{"compound": "I6BrCl", "space_group": "P1, triclinic", "method": "r2SCAN+D4", "density ρ [g/cc]": 4.54, "energy relative to the most stable decomposition products [meV atom⁻¹]": 38}
{"compound": "URu3B2", "space_group": "P6/mmm, hexagonal", "method": "GGA-PBE", "density ρ [g/cc]": 12.01, "energy relative to the most stable decomposition products [meV atom⁻¹]": -50, "cohesive energy per atom [eV per atom]": 6.96, "Fermi-level density of states [per eV per atom]": 0.59}
{"compound": "Cs2CaTa2O7", "space_group": "Imm2", "method": "r²SCAN", "density ρ [g/cc]": 6.69, "cohesive energy per atom [eV per atom]": 6.19}
{"compound": "cubic Li3Bi", "space_group": "Fm-3m, cubic", "measured": "density 5.03 g/cm³ (cubic, X-ray)", "method": "r2SCAN+rVV10", "density ρ [g/cc]": 5.13, "cohesive energy per atom [eV per atom]": 2.47}
{"compound": "Mg3SeBr4", "space_group": "I212121", "method": "GGA-PBE", "density ρ [g/cc]": 2.46, "energy relative to the most stable decomposition products [meV atom⁻¹]": 50, "cohesive energy per atom [eV per atom]": 2.98}
{"compound": "Th4Ni3Ir", "space_group": "Pm", "system": "no spin", "method": "r²SCAN", "density ρ [g/cc]": 12.23, "cohesive energy per atom [eV per atom]": 6.16, "Fermi-level density of states [per eV per atom]": 0.853}
{"compound": "Mn4FeAl8", "space_group": "Immm, orthorhombic", "method": "r²SCAN", "density ρ [g/cc]": 4.57, "energy relative to the most stable decomposition products [meV atom⁻¹]": 43, "cohesive energy per atom [eV per atom]": 3.80, "Fermi-level density of states [per eV per atom]": 0.35}
{"compound": "Lu3RhO6", "space_group": "R3, rhombohedral", "method": "r2SCAN+rVV10", "density ρ [g/cc]": 9.50, "energy relative to the most stable decomposition products [meV atom⁻¹]": 100, "cohesive energy per atom [eV per atom]": 6.76}